At the r²SCAN with semicore states level, a Zn atom (bonded to 4 O at 1.92 to 2.02 Å) in low-density amorphous InGaZnO4 (4.75 g/cm³) (quenched sample no. 3, free of defects) (remark: such values missed their lab check; a learned potential made the glass) shows a ⁶⁷Zn quadrupolar coupling constant C_Q of -21.1 MHz.